IGZO [#10], (Oᵢ + Hf_{In}) complex, Ga and Zn ordered in rows, charge 0, spin 1/2, on the In site with 6 O at a mean 2.19 Å, about Cs symmetry, nucleus: In with 6 O at 2.13 to 2.28 Å, 3.04 Å from the atom with the most spin, mean of 2 alike
functional: hybrid DFT (HSE06)
remark: this charge is never the stable one; the isotropic part lacks core polarization
Fermi contact hyperfine parameter a of ¹¹⁵In: -11.4 MHz
axial component of the ¹¹⁵In hyperfine tensor, (A∥ − a_iso)/2: -0.22 MHz

bixbyite In2O3 [Ia-3], Zn on In's site next to interstitial H, charge +1, spin 1/2, on the In site with 6 O at a mean 2.19 Å, about C1 symmetry, nucleus: In with 6 O at 2.12 to 2.27 Å, 2.27 Å from the atom with the most spin
functional: hybrid DFT (HSE06)
remark: the isotropic part lacks core polarization
Fermi contact hyperfine parameter a of ¹¹⁵In: -51.1 MHz
axial component of the ¹¹⁵In hyperfine tensor, (A∥ − a_iso)/2: -2.15 MHz